DFT results

## diamond cubic Si (Fd-3m), Br on Si's site, charge +1
r2SCAN meta-GGA results
remark: rough, as its electronic state depends on the k-points
off-centre shift of bromine relative to the lattice site: 0.07 angstrom

## zinc-blende GeSi, Br_Ge, ordered host, defect in charge state +1
r2SCAN meta-GGA results
remark: rough, as its electronic state depends on the k-points
off-centre shift of bromine relative to the lattice site: 0.12 angstrom

## α-gallium mononitride, Br_N, charge state +2
r2SCAN meta-GGA results
off-centre shift of bromine relative to the lattice site: 0.07 angstrom